| compound | case | functional | remark | result |
|---|---|---|---|---|
| SiMe3(NEt2) adsorbed on Si(100)-(2×1), with one OH and one H on each dimer, and every OH on the same side of the row | adsorbed without dissociation, 0.85/nm² | ωB97M-V//r2SCAN+rVV10 | not checked against measurements | Ead (negative values indicate attraction to the surface) -0.86 eV |
| ZnEt2 adsorbed on hydroxylated α-Al2O3(0001), with 15.3 bridging OH per nm² | adsorbed without dissociation, 0.73/nm² | ωB97M-V//r2SCAN+rVV10 | not checked against measurements | Ead (negative values indicate attraction to the surface) -0.90 eV |
| CH3Cl_ads on tungsten (110) | - | r2SCAN+rVV10//rev-vdW-DF2 | the same calculation in rev-vdW-DF2 missed its lab check | adsorption energy, with more negative values meaning stronger binding -0.77 eV; ΔEf (vs. CH4(g), HCl(g), H2(g)) 0.17 eV |
| RuCp2 adsorbed on bare α-quartz SiO2(0001), closed by siloxane bridges | coverage 0.70 per nm², intact | ωB97M-V//r2SCAN+rVV10 | not checked against measurements | Ead (negative values indicate attraction to the surface) -0.52 eV |
| NO adsorbed on bare TiN(111), ending in Ti | coverage 1.08 per nm², intact | vdW-DF2 | the same calculation in r2SCAN+rVV10 missed its lab check; the program warned about an electronic state | Ead (negative values indicate attraction to the surface) -5.07 eV |
| HCOOH adsorbed on the Mo(110) surface precovered with 8.9 × 10^14 Cl atoms/cm² | surface cell area 1.12 nm² | r2SCAN+rVV10//rev-vdW-DF2 | the same calculation in rev-vdW-DF2 missed its lab check on clean surfaces | adsorption energy, with more negative values meaning stronger binding -0.29 eV |
| H2 adsorbed on Mo/N-terminated β-Mo2N(001) | - | rev-vdW-DF2 | this method missed its lab check | adsorption energy, with more negative values meaning stronger binding -0.58 eV |
| dicobalt hexacarbonyl tert-butylacetylene adsorbed on β-Si3N4(0001) with 6.0 OH and 6.0 NH per nm² | coverage 0.67 per nm², intact | ωB97M-V//r2SCAN+rVV10 | not checked against measurements; the surface is metastable, as it has a lower form | Ead (negative values indicate attraction to the surface) -0.97 eV |